DFT results

tetragonal Ca2CuGa3Al4 (space group P-4m2, #115) | r2SCAN | E_f -0.38 eV atom⁻¹